First-principles data

Compound; Symmetry; System; Theory; Remark; Result
As2Se2S; No. 12; Co_As center, 4i site at (0.29, 0, 0.87), under the growth conditions most favorable for the defect; r2SCAN+rVV10 with HSE06 band edges; further charges may be stable; "defect formation energy ΔHD,q (q = +4, EF = EV) 1.24 eV; defect formation energy ΔHD,q (q = +2, EF = EV) 1.12 eV; defect formation energy ΔHD,q (q = +1, EF = EV) 0.91 eV; defect formation energy ΔHD,q (q = 0, EF = EV) 0.30 eV; defect formation energy ΔHD,q (q = -1, EF = EV) 1.00 eV; defect formation energy ΔHD,q (q = -2, EF = EV) 1.91 eV"
BaAg2SnSeS3; No. 1; N_Se center, optimal growth conditions for forming the defect; r2SCAN+rVV10 with HSE06 band edges; -; "defect formation energy ΔHD,q (q = 0, EF = EV) 3.58 eV; defect formation energy ΔHD,q (q = -1, EF = EV) 3.63 eV"
CdGaSbSe; No. 160; In_Cd center, optimal growth conditions for forming the defect; r2SCAN+rVV10 with HSE06 band edges; -; "defect formation energy ΔHD,q (q = +1, EF = EV) -0.25 eV; defect formation energy ΔHD,q (q = 0, EF = EV) 0.71 eV; defect formation energy ΔHD,q (q = -1, EF = EV) 2.27 eV"
t-lanthanum orthoniobate; -; V_La center, optimal growth conditions for forming the defect; r2SCAN with HSE06 band edges; further charges may be stable; "defect formation energy ΔHD,q (q = +3, EF = EV) 3.93 eV; defect formation energy ΔHD,q (q = +2, EF = EV) 4.17 eV; defect formation energy ΔHD,q (q = +1, EF = EV) 4.87 eV; defect formation energy ΔHD,q (q = -1, EF = EV) 7.71 eV; defect formation energy ΔHD,q (q = -2, EF = EV) 9.06 eV; defect formation energy ΔHD,q (q = -3, EF = EV) 10.56 eV"
GaAl7N8; No. 8; N_Ga center, optimal growth conditions for forming the defect; r2SCAN with HSE06 band edges; -; "defect formation energy ΔHD,q (q = +2, EF = EV) 5.70 eV; defect formation energy ΔHD,q (q = +1, EF = EV) 6.91 eV; defect formation energy ΔHD,q (q = 0, EF = EV) 9.21 eV; defect formation energy ΔHD,q (q = -1, EF = EV) 12.07 eV; defect formation energy ΔHD,q (q = -3, EF = EV) 19.60 eV; defect formation energy ΔHD,q (q = -4, EF = EV) 24.97 eV"
BaAl2O(BO3)2; R32; F on O's site, site 3b at 0 0 0.5, in the growth that favours it most; r2SCAN with HSE06 band edges; -; "defect formation energy ΔHD,q (q = +1, EF = EV) -2.92 eV; defect formation energy ΔHD,q (q = 0, EF = EV) 2.65 eV; defect formation energy ΔHD,q (q = -1, EF = EV) 7.97 eV"
GaAlP2; No. 115; Al_Ga center, optimal growth conditions for forming the defect; r2SCAN with HSE06 band edges; -; defect formation energy ΔHD,q (q = 0, EF = EV) -0.02 eV
β-GeSe2; P21/c; O on Se's site, site 4e at 0.43 0.17 0.4, in the growth that favours it most; r2SCAN+rVV10 with HSE06 band edges; -; "defect formation energy ΔHD,q (q = 0, EF = EV) 0.49 eV; defect formation energy ΔHD,q (q = -1, EF = EV) 3.13 eV; defect formation energy ΔHD,q (q = -2, EF = EV) 5.12 eV"
C16H10Cl4O6Zn; No. 2; S_O center, 2i site at (0.17, 0.54, 0.57), in equilibrium with the host's decomposition products; r2SCAN+rVV10 with HSE06 band edges; Its formation energy is below zero at every Fermi level, so either the crystal takes up this defect in bulk, or a competing phase that would limit it isn't listed; defect formation energy ΔHD,q (q = 0, EF = EV) -0.20 eV
double perovskite Sr2ScTaO6; No. 14; Ti_Ta center, optimal growth conditions for forming the defect; r2SCAN with HSE06 band edges; further charges may be stable; "defect formation energy ΔHD,q (q = +1, EF = EV) 0.39 eV; defect formation energy ΔHD,q (q = 0, EF = EV) 1.12 eV; defect formation energy ΔHD,q (q = -1, EF = EV) 2.10 eV; defect formation energy ΔHD,q (q = -2, EF = EV) 7.04 eV"
RhSbS3; Pnma; Co on Rh's site, in the growth that favours it most; r2SCAN with HSE06 band edges; -; "defect formation energy ΔHD,q (q = 0, EF = EV) 0.14 eV; defect formation energy ΔHD,q (q = -1, EF = EV) 1.14 eV"
MgCdTe2; No. 31; V_Te center, Wyckoff site 2a, (x, y, z) = (0, 0.41, 0.88), atomic chemical potentials minimizing the defect formation energy; r2SCAN+rVV10 with HSE06 band edges; further charges may be stable; "defect formation energy ΔHD,q (q = +2, EF = EV) 0.04 eV; defect formation energy ΔHD,q (q = +1, EF = EV) 1.45 eV; defect formation energy ΔHD,q (q = 0, EF = EV) 1.95 eV; defect formation energy ΔHD,q (q = -1, EF = EV) 3.93 eV; defect formation energy ΔHD,q (q = -2, EF = EV) 5.89 eV; defect formation energy ΔHD,q (q = -3, EF = EV) 8.98 eV"
Ba5Se4S; No. 71; K_Ba center, Wyckoff site 2a, (x, y, z) = (0, 0, 0), atomic chemical potentials minimizing the defect formation energy; r2SCAN+rVV10 with HSE06 band edges; further charges may be stable; "defect formation energy ΔHD,q (q = +1, EF = EV) 1.82 eV; defect formation energy ΔHD,q (q = 0, EF = EV) 0.94 eV; defect formation energy ΔHD,q (q = -1, EF = EV) 1.28 eV"
Be2Ge2As3P; No. 5; Sb_Ge center, optimal growth conditions for forming the defect; r2SCAN with HSE06 band edges; -; "defect formation energy ΔHD,q (q = +1, EF = EV) 0.42 eV; defect formation energy ΔHD,q (q = 0, EF = EV) 1.56 eV"
La2Ti2O7; P21; interstitial La, in the growth that favours it most; r2SCAN with HSE06 band edges; further charges may be stable; "defect formation energy ΔHD,q (q = +3, EF = EV) -7.92 eV; defect formation energy ΔHD,q (q = +2, EF = EV) -4.12 eV"
GaAl2Sb3; No. 9; Sb_Al center, Wyckoff site 4a, (x, y, z) = (0.0, 0.42, 1.0), atomic chemical potentials minimizing the defect formation energy; r2SCAN+rVV10 with HSE06 band edges; -; defect formation energy ΔHD,q (q = -4, EF = EV) 8.38 eV